With RPBE//rev-vdW-DF2, we obtain for the reaction cyclo[CH2CH2CH2CHCH]* → cyclo[CH2CH2CHCHCH]* + H* on Al-terminated Ni2Al3(10-11) an activation barrier from the adsorbed reactant of 1.08 eV and an energy of the transition state relative to the gas-phase reactant of 0.30 eV.

With RPBE//rev-vdW-DF2, we obtain for the reaction Si2Cl6* → 2 SiCl3* on Si-terminated PtSi(011) (axes b < a < c) precovered with 17.7 Pt per nm² (1.58 nm² of surface per periodic cell) (remark: a lower path, on which other bonds change too, may exist; only an estimate, as no saddle converged; the reactant is unbound in this method, so this means little) an activation barrier from the adsorbed reactant of 0.96 eV.

Calculations on SiHCl3(ads) → SiHCl2(ads) + Cl(ads) on Si-terminated CoSi2(111), acac-precovered at 3.4 nm⁻² (1.49 nm² cell, acac: acetylacetonate) with r2SCAN+rVV10//rev-vdW-DF2 (remark: the same calculation in rev-vdW-DF2 missed its lab check on clean surfaces' barriers; the layer rearranges into a lower form than its reference; the layer has a lower arrangement that the search missed; the barrier may be too high, as the path starts above the reactants' lowest state; counts from the reactant's rearranged layer; the top may be too high, as its layer is in a higher form than the reactant's; the barrier may be too low, as DFT didn't follow the whole path) yield an activation barrier from the adsorbed reactant of 2.18 eV.

Calculations on the reaction Al(CH3)3* → Al(CH3)2* + CH3* on the Al/Sc termination of Al3Sc(111) precovered by N(CH3)2 at 4.3 per nm² (1.16 nm² of surface per periodic cell) with optB88-vdW//rev-vdW-DF2 (remark: the same calculation in rev-vdW-DF2 missed its lab check on clean surfaces' barriers; the surface itself rearranges; the saddle has no imaginary mode on a rigid slab; the layer rearranges into a higher form than its reference, and a lower one may exist; the barrier may be too low, as DFT didn't follow the whole path) yield an activation barrier from the adsorbed reactant of 1.31 eV.

Calculations on the dissociation of adsorbed CHCHCO into adsorbed CHCHC and O on Ir(100) with r2SCAN+rVV10//rev-vdW-DF2 (remark: the same calculation in rev-vdW-DF2 missed its lab check) yield an activation barrier from the adsorbed reactant of 0.92 eV.

Calculations on the dissociation step Al(CH3)(a) → Al(a) + CH3(a) on rhodium (100) with r2SCAN+rVV10//rev-vdW-DF2 (remark: the same calculation in rev-vdW-DF2 missed its lab check) yield an activation barrier from the adsorbed reactant of 0.61 eV.

Calculations on Si3H8* → SiH3SiH2* + SiH3* on Si/TaSi2(10-12) (Si-terminated substrate, 11.8 added Si/nm²) (1.53 nm² of surface per periodic cell) with r2SCAN+rVV10//rev-vdW-DF2 (remark: the same calculation in rev-vdW-DF2 missed its lab check on clean surfaces' barriers) yield an activation barrier from the adsorbed reactant of 1.00 eV, a reverse activation barrier from the separately adsorbed products of 2.66 eV and an energy of the transition state relative to the gas-phase reactant of 0.39 eV.

Calculations on the reaction MoOCl3* → MoCl3* + O* on Mo(110) precovered with 8.0 Cl per nm² (1.12 nm² cell) with optB88-vdW//rev-vdW-DF2 (remark: the same calculation in rev-vdW-DF2 missed its lab check on clean surfaces' barriers; the layer rearranges into a higher form than its reference, and a lower one may exist) yield an activation barrier from the adsorbed reactant of 0.87 eV, an energy of the transition state relative to the gas-phase reactant of -0.07 eV and an energy of the transition state less that on the clean surface, both relative to the gas of 4.68 eV.